When Mo on Zn's site in wurtzite ZnO (space group P63mc) (charge +2, spin 1, about C3v symmetry, nucleus: Zn with 4 O at 1.96 to 2.03 Å, 3.45 Å from the atom with the most spin, mean of 3 alike) is calculated with r2SCAN on HSE06 geometries, the quadrupole coupling constant of ⁶⁷Zn is 7.53 MHz and the Voronoi spin population of the atom is 0.006 electrons.